DFT results

## orthorhombic CuSi4P3 in Amm2
r²SCAN results
E_form: -0.2 eV per atom

## hexagonal GdAuIn in P-62m
r²SCAN results
ρ_calc: 11.16 g/cc
E_compound − E_competing phases: -63 meV per atom
cohesive energy Ec: 4.10 eV per atom
electronic DOS g(EF): 0.34 per eV per atom

## trigonal Mn2Co3Sb in P-3m1
r²SCAN results
E_form: -0.2 eV per atom

## hexagonal LaAuPb in P63mc
r²SCAN results
occupied Au d-band center: -5.08 eV